Calculated properties

compound; system; functional; shortest tantalum-rhodium distance [Å]; Bader charge on the tantalum solute [e]; change in grain boundary normal expansion with respect to the clean boundary [Å]
Ta at the Σ5 (310)[001] symmetric tilt grain boundary in fcc Rh; substitutional (Rh replaced), solute loading 1.09 atoms per nm²; r²SCAN; 2.63; 1.64; 0.02